Computed values

Formula	Symmetry	Case	Method	Remark	Result
underdense amorphous InGaZnO4 of density 4.75 g/cm³	-	O atom (bonded to 1 In, 1 Ga and 1 Zn; 3.36 Å from the defect) at interstitial H (charge -1; as H on metal; nearest metals In at 1.7 Å, Ga at 2.8 Å, Ga at 3.5 Å and Zn at 3.7 Å)	r2SCAN	not checked against measurements; a learned potential made the glass; usually not the lowest form at this charge; without the cell's charged background, about 0.2 eV higher per unit of positive charge; with the core hole its sign may differ	initial-state O 1s binding energy relative to the average for oxygen in the defect-free film -0.48 eV; initial-state contribution to the O 1s binding energy shift, referenced to the same atom with no defect present -0.11 eV
reaction [MnO3(OH)](aq) ⇌ [MnO4]⁻(aq) + H⁺(aq)	-	-	ωB97M-V/SMD//B3LYP-D4 with no outer waters and a literature proton hydration energy	this method missed its lab check; the method's mean absolute error on like measurements is 4.1 log units	acid dissociation constant (pKa) at 25 °C -7.9; standard-state reaction Gibbs free energy (25 °C) -45.4 kJ mol⁻¹
Al2Au	Fm-3m	N bound to the Al vacancy, N coordinated by 4 Al, one Au displaced from its lattice site onto the Al sublattice, vacancy formation energy included, referenced to N2 gas and elemental Al	r2SCAN	not checked against measurements	heat of solution without zero-point correction 1.95 eV; solution energy E_sol including zero-point energy 1.96 eV
interstitial Cl in amorphous In-Ga-Zn oxide (In:Ga:Zn = 5:1:6)	-	at a site where it rests at charge -1 as a chloride ion, with Cl bonded to Zn at 2.42 Å, Ga at 2.69 Å, Zn at 2.75 Å, In at 2.85 Å, Fermi level at the conduction band minimum, against ½Cl2	HSE06	a learned potential made the glass; not checked against measurements; one site in one model	E_f (q = -1) -0.84 eV